DFT-HSE06 run on tetragonal Y2HfGa2 in P4/mbm, tetragonal, (100) slab, 7.3 Å thick film finished: average DOS within approximately ±0.2 eV of the Fermi level = 0.700 states/eV per atom
DFT-HSE06 run on Mg3Cu8Zn in Cm, neutral Cu vacancy (site 5 of 6), 36-atom cell finished: average DOS within approximately ±0.4 eV of the Fermi level = 0.272 states/eV per atom
WC run on HfRuNiZn in Pmmm finished: average DOS within approximately ±0.4 eV of the Fermi level = 0.267 states/eV per atom
SevenNet-0 (machine-learned potential) run on cubic Ti3Sn in Pm-3m, cubic, Pb replacing Sn (Pb(Sn)), 1/8 substitution finished: substitutional energy = 0.92 eV
DFT-r2SCAN run on TaNbV2Ni12 in Fmm2 finished: mean bond length at the Nb site for 12-fold coordination = 2.558 Å
DFT-r2SCAN run on tetragonal Ba3Ta2O7 in I4/mmm, tetragonal, Nb replacing Ta (Nb(Ta)), Nb doping level: 25% finished: average DOS within approximately ±0.4 eV of the Fermi level = 0.253 states/eV per atom
DFT-HSE06 run on monoclinic Rb2FeI4 in P2_1, monoclinic (remark: doubtful) finished: calculated maximum gap around the Fermi energy = 3.331 eV
DFT-r2SCAN run on tetragonal ordered Ga0.8Al0.2As in I-4, tetragonal, (100) slab, 4.5 Å thick film (remark: doubtful: it includes the strain energy of another functional's geometry) finished: specific surface energy = 1.25 J/m2
GAM run on trigonal PtAgBi2 in P-3m1, trigonal finished: average DOS within approximately ±0.4 eV of the Fermi level = 0.362 states/eV per atom
BEEF-vdW run on monoclinic Sr2CaLaTe4 in P2/m, monoclinic finished: average DOS within approximately ±0.4 eV of the Fermi level = 1.075 states/eV per atom
DFT-PBEsol run on orthorhombic VPt5Ni6 in Immm, orthorhombic, (001) slab, 16.9 Å thick film finished: mean nearest-neighbor separation = 2.524 Å, geometric slab thickness excluding atomic radii = 14.98 Å, minimum interatomic distance = 2.419 Å
DFT-r2SCAN run on rhombohedral SrPdBi2O6 in R3, rhombohedral, Na replacing Sr (Na(Sr)), 1/4 substitution finished: total magnetic moment per cell = 1 μB, max. atomic spin moment m_s = 0.150 μB